Within HSE06, UK2Te3 (space group C2/m) is found to have a calculated smallest direct gap of 2.08 eV.
Within HSE06, K3AsSe3 (space group P213) is found to have a calculated smallest direct gap of 3.00 eV and a bandgap calculated with spin–orbit coupling (SOC) of 2.93 eV.
Sc3NpB4O12 (space group C2) was studied in HSE06, where its calculated smallest direct gap equals 3.94 eV.
Within r2SCAN+U, LiVHP2O8 (space group P21) is found to have a calculated smallest direct gap of 1.14 eV.
CdTe (space group P42/mnm) was studied in HSE06, where its calculated smallest direct gap equals 1.69 eV, its bandgap calculated with spin–orbit coupling (SOC) equals 1.39 eV and its calculated lowest direct bandgap including spin-orbit interaction equals 1.39 eV. Measurements on CdTe (F-43m) find a band gap of 1.49 eV (300 K). Measurements on CdTe (sphalerite, F-43m) find a band gap of 1.5 eV (at Γ).
CrRb3F7 (space group P4/mbm) was studied in HSE06, where its calculated smallest direct gap equals 2.66 eV.
KU2P3O12 (space group R-3c) was studied in HSE06, where its calculated smallest direct gap equals 3.31 eV.
Within HSE06, MgB4O7 (space group Cmcm) is found to have a calculated smallest direct gap of 9.06 eV and a bandgap calculated with spin–orbit coupling (SOC) of 8.93 eV.